First-principles data

- CsRbSn2O3 (R-3m): GGA-PBEsol (remark: without LO-TO splitting) highest-frequency Γ mode without LO–TO splitting 673 cm^-1
- HfCu3 (Pm-3m): SevenNet-0 (machine-learned potential) (remark: without LO-TO splitting) highest-frequency Γ mode without LO–TO splitting 166 cm^-1
- WRuCoNi (Pmmm, #47), +3% biaxial strain in the (001) plane, other dimensions held: PET-OMat-S (machine-learned potential) (remark: without LO-TO splitting) highest-frequency Γ mode without LO–TO splitting 222 cm^-1
- BaSrAgBi (F-43m, #216), at 2 GPa: GGA-PBEsol (remark: without LO-TO splitting) highest-frequency Γ mode without LO–TO splitting 107 cm^-1
- TiAg5 (P4/mmm, #123): PET-OMat-S (machine-learned potential) (remark: without LO-TO splitting) highest-frequency Γ mode without LO–TO splitting 206 cm^-1
- ScPt5Al2 (I4/mmm, #139), on the lattice of YPt5Al2: r²SCAN (remark: without LO-TO splitting) highest-frequency Γ mode without LO–TO splitting 335 cm^-1
- K2NaAs (F-43m): PET-OMat-S (machine-learned potential) (remark: without LO-TO splitting) highest-frequency Γ mode without LO–TO splitting 136 cm^-1
- Ti6MoAlC4 (P-6m2, #187): GGA-PBEsol (remark: without LO-TO splitting) highest-frequency Γ mode without LO–TO splitting 679 cm^-1
- Na2CaMgAs2 (P-4m2, #115): HSE (remark: without LO-TO splitting) highest-frequency Γ mode without LO–TO splitting 275 cm^-1
- KLaS2 (R-3m), +1.5% uniaxial strain along [1-100]: HSE (remark: without LO-TO splitting) highest-frequency Γ mode without LO–TO splitting 242 cm^-1
- W4Se5Te3 (P3m1, #156), +2% uniaxial strain along [1-100]: rVV10 (remark: without LO-TO splitting) highest-frequency Γ mode without LO–TO splitting 277 cm^-1
- cubic spinel ZnV2O4: GGA-PBEsol (remark: not the ground state; without LO-TO splitting) highest-frequency Γ mode without LO–TO splitting 671 cm^-1
- In2AlGaS4 (P1, #1), on the lattice of In2AlGaSe4: PET-OMat-S (machine-learned potential) (remark: without LO-TO splitting) highest-frequency Γ mode without LO–TO splitting 429 cm^-1
- TaNb6Pd (I4/mmm): GGA-PBEsol (remark: without LO-TO splitting) highest-frequency Γ mode without LO–TO splitting 237 cm^-1
- CaZn3Al (I4mm), at 2 GPa: GGA-PBEsol (remark: without LO-TO splitting) highest-frequency Γ mode without LO–TO splitting 322 cm^-1
- HfSn2S4Se2 (P-3m1): r²SCAN+rVV10 (remark: without LO-TO splitting) highest-frequency Γ mode without LO–TO splitting 339 cm^-1
- Sr2MnO3 (Immm, #71): GGA-PBEsol (remark: without LO-TO splitting) highest-frequency Γ mode without LO–TO splitting 538 cm^-1
- TaPd (P4/nmm, #129), +3% biaxial strain in the (001) plane: HSE (remark: without LO-TO splitting) highest-frequency Γ mode without LO–TO splitting 190 cm^-1
- Mg4GeSe5 (I4/m): r²SCAN (remark: without LO-TO splitting) highest-frequency Γ mode without LO–TO splitting 235 cm^-1
- Ru2Ga3 (I4/mmm, #139), +1.5% uniaxial strain along [100], other dimensions held: GGA-PBEsol (remark: without LO-TO splitting) highest-frequency Γ mode without LO–TO splitting 235 cm^-1
- Mg2GeSiAs4 (I-42m): GGA-PBEsol (remark: without LO-TO splitting) highest-frequency Γ mode without LO–TO splitting 387 cm^-1
- β-Sn (I41/amd), -0.5% uniaxial strain along [001]: LDA+SOC (remark: without LO-TO splitting) highest-frequency Γ mode without LO–TO splitting 134 cm^-1 [expt.: Sn (β-Sn, I41/amd): highest zone-centre phonon = 126.6 cm⁻¹ (Γ5 mode, zero-pressure value of fit to pressure data, Raman spectroscopy)]
- LiYSe2 (R3m, #160): PET-OMat-S (machine-learned potential) (remark: without LO-TO splitting) highest-frequency Γ mode without LO–TO splitting 260 cm^-1
- In2Al2N3As (Cmm2), on the lattice of Ga2Al2N3As: GGA-PBEsol (remark: without LO-TO splitting) highest-frequency Γ mode without LO–TO splitting 727 cm^-1
- CsCl-type CoZr: MACE-MPA-0 (machine-learned potential) (remark: not the ground state; without LO-TO splitting) highest-frequency Γ mode without LO–TO splitting 129 cm^-1
- InGaAl2N4 (C2/m, #12), at 8 GPa: r²SCAN (remark: without LO-TO splitting) highest-frequency Γ mode without LO–TO splitting 737 cm^-1
- V2Pt3Zn (P4/mmm, #123): PET-OMAD-S (machine-learned potential) (remark: without LO-TO splitting) highest-frequency Γ mode without LO–TO splitting 303 cm^-1
- MgCdSeTe (I212121): r²SCAN (remark: without LO-TO splitting) highest-frequency Γ mode without LO–TO splitting 273 cm^-1
- PdNi2Ge4 (R-3m, #166): r²SCAN (remark: without LO-TO splitting) highest-frequency Γ mode without LO–TO splitting 265 cm^-1
- ferroelectric LiTaO3 (R3c), -1.6% biaxial strain in the (10-10) plane: r²SCAN (remark: without LO-TO splitting) highest-frequency Γ mode without LO–TO splitting 930 cm^-1
- ZrRh2Cu (P4/mmm, #123): HSE12s (remark: without LO-TO splitting) highest-frequency Γ mode without LO–TO splitting 222 cm^-1
- HfTa2N (P4/nmm, #129): PET-OMat-S (machine-learned potential) (remark: without LO-TO splitting) highest-frequency Γ mode without LO–TO splitting 544 cm^-1